PET-MAD-S 1.6 (machine-learned potential) gives CsLaO<sub>2</sub> in R-3m a cell volume per atom of 21.0 Å³/atom.